Calculated properties

Crystal & Symmetry & Method & Density [g/cm³] & Energy above competing phases [meV/atom] & Cohesive energy [eV/atom] \\
\hline
Hf3Cu4O8 & R-3m & DFT (r2SCAN) & 7.32 & 196 & 6.13 \\